| Compound | Functional | Remark | r(Mo···Cl) of the scissile bond in the transition structure [Å] | Modulus of the imaginary harmonic frequency of the transition structure on a rigid slab [1/cm] | Bader charge on the adsorbate in the transition state (net) [e] | ΔZPE‡ (forward) [eV] |
|---|---|---|---|---|---|---|
| chlorine transfer from adsorbed MoOCl$_{4}$ to the Si-terminated (10$\bar{1}$1) surface of hexagonal MoSi$_{2}$ to form adsorbed MoOCl$_{3}$ | rev-vdW-DF2 | it probably has a faster way to split | 3.38 | 19 | -2.42 | -0.01 |
| surface reaction MoO(NH$_{3}$)Cl$_{4}$(ads) → MoO(NH$_{3}$)Cl$_{3}$(ads) + Cl(ads) on the Mo/N-terminated (001) plane of β-Mo$_{2}$N | rev-vdW-DF2 | - | 3.10 | 89 | -2.21 | -0.01 |
| reaction Mo((CH3)3CN)Cl* → Mo((CH3)3CN)* + Cl* on Mo(110) | rev-vdW-DF2 | - | 3.44 | 55 | -1.28 | -0.02 |